DFT results

| Crystal | System | Functional | Remark | Result |
|---|---|---|---|---|
| La on Hf's site in a stack of monoclinic HfO2(010) between TiN(001) electrodes with 7.5 more O per nm² | 3.0 Å from the electrode's outer plane at interface 1, in the monoclinic HfO2, at a site bonded to 7 O, 9.4×10¹³ per cm² | HSE06 | one site in one model; includes another atom's leaving its site | number of electrons transferred from the defect to the electrode (Bader) -0.65; Bader charge of the La atom 2.21 e |
| La in place of Zr in the TiN(111)/Hf0.5Zr0.5O2 (orthorhombic)/TiN(111) heterostructure with a surplus of 5.6 O per nm² | 2.9 Å from the electrode's outer plane at interface 2, at a site bonded to 6 O, 6.3×10¹³ per cm² | HSE06 | one site in one model; run without spin | number of electrons transferred from the defect to the electrode (Bader) -0.41; Bader charge of the La atom 2.17 e |
| F on O's site in a stack of amorphous ZrO2 between TiN(001) electrodes | 2.0 Å from the electrode's outer plane at interface 1, at a site bonded to 1 Ti + 3 Zr, 8.6×10¹³ per cm² | HSE06 | one site in one model; includes another atom's leaving its site | number of electrons transferred from the defect to the electrode (Bader) 0.97; Bader charge of the F atom -0.83 e |